DFT results

Ta3Nb5N8 [P3m1], +1.5% uniaxial strain along [0001]; DFT-PBE; density of states within about 0.4 eV of the Fermi energy 0.094 states/eV per atom
Ga2TeS [Fmmm], at 4 GPa; PET-OMat-S (machine-learned potential); volume 23 Å^3/atom